First-principles data

When CaSbS₂Br [Pnma] is calculated with r²SCAN+rVV10, the shear modulus is 16 GPa and the Young's modulus is 41 GPa.

When monoclinic HfO2 [P21/c] is calculated with HSE06 hybrid DFT, the computed band gap is 5.71 eV. Experimentally, it has a band gap of 5.8 eV (monoclinic).

We ran r²SCAN+rVV10 on RuAuSb6 [C2/m] and found that its bulk modulus is 86 GPa.

We ran r²SCAN+rVV10 on Cu₂CdSnTe₃Se(0 0 1) surface [Cm] (remark: may be polar) and found that its surface energy is 0.68 J/m².

When scandium tantalum nitride (Sc₄TaN₅) [R3̄m] is calculated with r2SCAN meta-GGA, the bulk modulus is 238 GPa.

We ran r2SCAN meta-GGA on intermetallic Lu₅Pt₃(112̄2) surface [P6₃/mcm] and found that its surface energy is 1.12 J/m².

We ran DD-RSH-CAM with spin-orbit coupling on calcium metaniobate [Pbcn] and found that its computed excess of the least direct gap over the band gap by DD-RSH-CAM is 0.06 eV.

We ran r2SCAN meta-GGA on BeCdGe₂P₄ [I4̄] and found that its volume is 19.9 Å³ per atom.

We ran r2SCAN meta-GGA on the (1 1 2) surface plane of platinum telluride (Pt₈Te) [I4/mmm] and found that its surface energy is 0.99 J/m².

When the (101) surface of Cs2SbF5 [Cmcm] is calculated with band alignment in G0W0 (on r²SCAN's bands), the ionisation energy by G0W0 is 7.59 eV and the electron affinity by G0W0 is -0.59 eV.

We ran r2SCAN meta-GGA on intermetallic W₂Mo [Fmmm] and found that its shear modulus is 151 GPa and its Young's modulus is 388 GPa.

We ran r2SCAN meta-GGA on boron nitride [P6₃/mmc] and found that its electronic permittivity by r2SCAN is 3.60. In experiments on it, the electronic permittivity is 4.95 (hexagonal, along a).